{"formula": "tetragonal Mg2La3Ag", "sg": "P4/mmm, No. 123", "xc": "PBEsol", "ρ(300 K) [micro-ohm cm]": 81.1}
{"formula": "Ba3HfZrTiO9", "sg": "P3m1", "xc": "MACE-MPA-0 (machine-learned potential)", "B0 [GPa]": 156}
{"formula": "monoclinic ordered InGaS2.5Se0.5", "sg": "C2, No. 5", "xc": "MACE-MPA-0 (machine-learned potential)", "formation energy from the elements [eV per atom]": -0.46}
{"formula": "cubic FeRhCoSi", "sg": "F-43m, No. 216", "case": "+2% uniaxial deformation along [001], cell otherwise fixed", "xc": "HSE12s", "electronic density of states near the Fermi level (within about 0.2 eV) [states/eV per atom]": 0.122, "spin polarisation near the Fermi level [%]": 100, "largest on-site spin moment [μ_B]": 3.704, "energy relative to the unstrained structure [meV/atom]": 4.326, "uniaxial stress (+ tensile, − compressive) [GPa]": 5.528}